DFT results

SiHMe3 adsorbed on Si(100)-(2×1), with one H on each dimer atom, coverage 0.85 per nm², intact
functional: r2SCAN+rVV10
nearest nonbonded approach of adsorbate Si to surface H: 3.08 Å